Calculated properties

Q: What does r²SCAN+D3(BJ)-ATM give for RbK2Cu3As2 (#166)?
A: The calculated maximum gap around the Fermi energy is 1.332 eV and the calculated gap between the highest occupied and lowest unoccupied levels is 1.332 eV.

Q: What does DFT-HSE06 give for BaFeCoP2 (#119) (remark: doubtful: it includes the strain energy of another functional's geometry)?
A: The enthalpy of formation is -0.53 eV per atom.

Task: estimate the DFT-PBEsol result for Ti6Al2O (P-3m1) (remark: doubtful: the cell is unstable against strain in DFT).
Answer: elastic stiffness constant C11 156.9 GPa, elastic stiffness constant C12 181.6 GPa, elastic stiffness constant C13 74.49 GPa, elastic stiffness constant C33 278.7 GPa and elastic stiffness constant C44 53.86 GPa

Task: estimate the DFT-PBEsol result for a (110)-oriented surface of PtCu (#26) (4.5 Å film).
Answer: calculated energy band gap 0.00 eV

Q: What does DFT-HSE06 give for C substituting for Ge in SnGeSi (I-4m2) (25% C)?
A: The calculated maximum gap around the Fermi energy is 0.357 eV and the calculated gap between the highest occupied and lowest unoccupied levels is 0.357 eV.

Q: What does DFT-HSE06 give for the (0001) surface of Zr3NO (R-3) (5.2 Å film)?
A: The density of states within about 0.2 eV of the Fermi energy is 0.577 states/eV per atom.

Q: What does DFT (LDA) give for the (100) surface of TiV2Mn (Immm) (8.8 Å film) (remark: doubtful: it includes the strain energy of another functional's geometry)?
A: The surface energy is 3.08 J m⁻².

Task: estimate the DFT-PBEsol result for Hf4PdCu (P4/mmm).
Answer: elastic stiffness constant C33 156.6 GPa, elastic stiffness constant C44 78.07 GPa, VRH Poisson's ratio 0.337, isotropic aggregate VP 3.940 km s⁻¹, polycrystalline transverse sound velocity 1.952 km s⁻¹ and elastic Debye temperature θD 246.8 K

Task: estimate the DFT-r2SCAN result for a Cr-on-Al substitution in zinc aluminate spinel (#227) (1 in 8).
Answer: calculated maximum gap around the Fermi energy 3.428 eV and calculated gap between the highest occupied and lowest unoccupied levels 3.428 eV

Q: What does DFT-r2SCAN give for the (100) surface of CrRh (Cmmm) (5.7 Å film) (remark: doubtful)?
A: The shortest nearest-neighbor distance is 2.067 Å.

Q: What does MACE-MPA-0 (machine-learned potential) give for a (11-20)-oriented surface of Mg3Ga (#187) (6.4 Å film)?
A: The surface energy is 0.66 J m⁻².

Q: What does r²SCAN+SOC give for NbMo5Pt2 (#115)?
A: The density of states within about 0.4 eV of the Fermi energy is 1.008 states/eV per atom.

Task: estimate the mBEEF result for a (100)-oriented surface of CeAu4Zn2 (#139) (3.5 Å film) (remark: doubtful: it includes the strain energy of another functional's geometry).
Answer: surface energy 1.07 J m⁻²

Q: What does DFT-r2SCAN give for a substitutional Ag atom in elemental sulfur (S) (#154) (1 in 54)?
A: The average distance from the impurity site to the 2 nearest atoms is 2.474 Å and the relative variation of the volume per atom is -0.683 %.

Task: estimate the DFT-r2SCAN result for a neutral Ca-on-Ba antisite defect (site 1 of 5) in Ba5Ca (#38) (36-atom cell).
Answer: average outward breathing displacement of the defect's nearest neighbours -0.073 Å and largest displacement magnitude among host-lattice atoms 0.089 Å

Q: What does DFT-HSE06 give for a (100)-oriented surface of ordered GaAs0.5Sb0.5 (#31) (6.2 Å film)?
A: The calculated smallest direct gap is 0.665 eV.
As measured, bulk GaAs0.5Sb0.5 (alloy, F-43m) has a band gap of 0.81 eV.